First-principles data

We ran r2SCAN meta-GGA on Hf3Rh2Ir in P-3m1 and found that its field gradient Vzz (Rh) is 0.37 ×10²¹ V/m² and its field gradient's asymmetry (Rh) is 0.00.